Simulation summary

1. tungsten disilicide (I4/mmm, #139), Sb impurity, rich limits from the elemental reference phases or the onset of spontaneous vacancy formation, neglecting secondary compound phases: PBEsol on r²SCAN geometries (remark: the same calculation in r2SCAN missed its lab check; may not be converged with the cell's size; this route is in doubt) equilibrium activation energy Q for diffusion via Si vacancies in the W-rich limit, measured from its lowest-energy site 1.67 eV, activation energy for Si-vacancy-mediated diffusion at equilibrium under Si-rich conditions, referenced to the most stable site 2.34 eV